{"formula": "Ag2InGaO4", "sg": "P-3m1, #164", "xc": "derived from AMSET without the carriers' screening of phonons (r2SCAN's bands fitted to HSE06's, with spin-orbit coupling), and from the phonons' Boltzmann equation (r2SCAN)", "maximum n-type thermoelectric figure of merit at 600 K (κL scaled from 300 K)": 0.034}
{"formula": "ZnAl2GeN4", "sg": "I-42m, #121", "xc": "derived from AMSET without the carriers' screening of phonons (r2SCAN's bands fitted to HSE06's, with spin-orbit coupling), and from the phonons' Boltzmann equation (r2SCAN+rVV10)", "maximum n-type thermoelectric figure of merit at 600 K (κL scaled from 300 K)": 0.0058}
{"formula": "MgCd2O3", "sg": "Cmc21, #36", "xc": "derived from AMSET without the carriers' screening of phonons (r2SCAN's bands fitted to HSE06's, with spin-orbit coupling), and from the phonons' Boltzmann equation (r2SCAN)", "maximum n-type thermoelectric figure of merit at 600 K (κL scaled from 300 K)": 0.0362}
{"formula": "Bi2OS2", "sg": "P4/nmm, #129", "xc": "derived from AMSET without the carriers' screening of phonons (r2SCAN's bands fitted to HSE06's, with spin-orbit coupling), and from the phonons' Boltzmann equation (r2SCAN+rVV10)", "maximum n-type thermoelectric figure of merit at 600 K (κL scaled from 300 K)": 0.513}